Calculated properties

| Compound | Symmetry | Case | Functional | Remark | Result |
|---|---|---|---|---|---|
| NH3_ads on rhodium (211) | - | - | rev-vdW-DF2 | - | shortest N-Rh distance (adsorbate N, surface Rh) 2.14 Å; N–H bond length in the adsorbate 1.02 Å |
| InGaZnO4 | No. 10 | Se dopant on an O site, Ga and Zn ordered in rows, charge +1, spin 1/2, on the O site with 2 Ga and 2 Zn at a mean 2.03 Å, about Cs symmetry, nucleus: In with 6 O at 2.13 to 2.25 Å, 4.65 Å from the atom with the most spin, mean of 2 alike | DD-PBE0 on HSE06 geometries | this charge is never the stable one; the isotropic part lacks core polarization | ¹¹⁵In isotropic hyperfine constant -17.3 MHz; axial component of the ¹¹⁵In hyperfine tensor, (A∥ − a_iso)/2 0.74 MHz |
| (B_Al + Sc_Al) pair at the 180° (11-20) DW in wz-AlN | - | armchair inversion DW, two-site defect carrying charge 0 at (0.333, 0.667, 0) and (-0.667, -0.333, 0) in the high-symmetry nonpolar cell, 1 per 107 Å² of DW | r2SCAN+rVV10 | not checked against measurements | E_bind (defect–wall, positive when attractive) 0.250 eV; absolute difference in defect energy between the two domains 0.000 eV |
| gas-phase dissociative electron attachment e⁻ + Ir(acac)(CO)2 → Ir(CO)2⁻ + acac | - | acac: acetylacetonato | ωB97M-V//ωB97X-D3(BJ) | not checked against measurements | thermochemical reaction threshold ΔE(0 K) 2.74 eV |
| zinc-blende GeSi | No. 216 | Mg dopant on a Si site, modeled as ordered, charge state q = -2 | r²SCAN | - | Mg off-site displacement Δr 0.00 Å |
| thermal ALD of NiSi2 on Si-terminated NiSi2(111) from NiCp(NO), then SiH3N(CH3)2 | - | doses: 10 Pa for 2 s then 100 Pa for 10 s, with 5 s purges | a mean-field microkinetic model on RPBE//rev-vdW-DF2 (worse than guessing on published processes) | this model missed its lab check; growth from the precursor alone may be false; the model has no sink for the precursor's carbon, so any that stays limits growth; saturation is unsure, as dense layers rebuild the surface; no growth of NiSi2, with solid Si3N4 favoured; that may be false, as this functional puts deposition too far uphill | net Ni GPC at 200 °C 0.00 atoms/nm²; net Si GPC at 200 °C 0.00 atoms/nm²; net Ni GPC at 300 °C 0.00 atoms/nm²; net Si GPC at 300 °C 0.00 atoms/nm² |
| gas-phase ion-pair formation e⁻ + Pd(PMe3) → Pd⁻ + PMe3⁺ + e⁻ | - | - | ωB97M-V//ωB97X-D3(BJ) | not checked against measurements | thermochemical reaction threshold ΔE(0 K) 9.32 eV |
| Mo(NH)Cl3(ad) → Mo(NH)Cl2(ad) + Cl(ad) on β-Mo2N(001) (Mo/N-terminated) | - | - | harmonic transition-state theory on optB88-vdW//rev-vdW-DF2 | the same calculation in rev-vdW-DF2 missed its lab check on barriers; the program warned about an electronic state | log₁₀ of the forward rate constant kf (s⁻¹) at 200 °C 8.4; log₁₀ of the forward rate constant kf (s⁻¹) at 300 °C 9.2; log₁₀ of the forward rate constant kf (s⁻¹) at 400 °C 9.8; log10 of the reverse rate coefficient in s⁻¹ per surface site at 300 °C, for unit coverages of the reacting species 9.7 |
| Si-O bond-breaking step in wet etching of low-k OSG (modeled by the Si(CH3)3-OH cluster) by HF plus H3O⁺ in water | - | direct reaction with 1 M pre-associated etchant without forming an adduct, 3 extra explicit solvent waters | ωB97M-V/C-PCM//B3LYP-D4 | this method missed its lab check | overall free-energy barrier ΔG‡ (25 °C, largest climb from the reactants or any earlier minimum) 53.6 kJ mol⁻¹; log10 of the Eyring rate constant per bond (s⁻¹) at 25 °C and 1 M preassociated etchant 3.4 |
| gas-phase dissociative electron attachment e⁻ + GeH3(vinyl) → GeH2(vinyl)⁻ + H | - | - | CCSD(T)//ωB97X-D3(BJ) | not checked against measurements | thermochemical reaction threshold ΔE(0 K) 1.97 eV |
| free-standing rutile (P42/mnm) SnO2(100) slab with 2 cation layers | - | clean slab | r2SCAN+rVV10 | not checked against measurements | ECN of cation layer 1 from each surface, averaged over the two sides 4.8 |
| C40 MoSi2 | - | Ti at an interstitial site, dopant-favourable growth limit, μ_Ti − μ_Ti(elemental) = -1.24 eV | r2SCAN with HSE06 band edges | an unsure finite-size correction; a lower state may be missing; not checked against measurements | E_f(q = +2, EF = E_VBM) 7.88 eV; E_f(q = +1, EF = E_VBM) 8.16 eV; E_f(q = 0, EF = E_VBM) 8.30 eV; energy of defect formation with the Fermi level at the gap centre 8.30 eV |
| gas-phase reaction SiH3(CH2Ph) → SiH3 + CH2Ph | - | - | CCSD(T)//PBE0-D3(BJ) | - | reaction enthalpy for bond cleavage at 298 K 312.0 kJ mol⁻¹ |
| α-Ti | No. 194 | substitutional vanadium | RPBE | - | local magnetic moment on the solute atom 0.5 Bohr magnetons; defect-induced change in total magnetic moment 0.5 Bohr magnetons |
| α-cristobalite SiO2(101) surface with 4.9 single silanol groups per nm² | - | Cl atom (in Cl3Hf; bonded to Hf; accepting an H bond from O; one of 3 alike) of the adsorbed product of the step O-H* + HfCl4 → O-HfCl3* + HCl, θ = 0.61 nm⁻² | PBEsol ΔSCF on r2SCAN+rVV10 geometries | not checked against measurements; the product may have lower forms | Cl 2p3/2 core-level shift with respect to Hf-bound Cl in gaseous HfCl4 -1.29 eV |
| reaction Ta(CH3NCH2)(N(CH3)2)* → Ta(N(CH3)2)* + CH3NCH2* on Si-terminated TaSi2(10-12) | - | - | rev-vdW-DF2 | this method puts whole depositions too far uphill | energy change of the surface reaction, each species adsorbed on its own 0.10 eV |